DFT results

formula	system	functional	remark	C 1s binding energy shift relative to C bonded to 3 H and C in gas-phase AlEt3 [eV]	initial-state part of the C 1s shift (relative to C bonded to 3 H and C in gaseous AlEt3) [eV]	final-state (screening) part of the C 1s shift (relative to C bonded to 3 H and C in gaseous AlEt3) [eV]
hydroxylated α-cristobalite SiO2(101) (single silanols, 4.9 OH/nm²)	C atom (in C4H10Al; bonded to 3 H and C; 1.5 Å above the adsorbate-free surface's top heavy atom) of the adsorbed product of the step O-H* + AlEt3 → O-AlEt2* + C2H6, adsorption density 0.61 nm⁻²	r2SCAN ΔSCF on r2SCAN+rVV10 geometries	not checked against measurements; the product may have lower forms	-0.89	-0.22	-0.67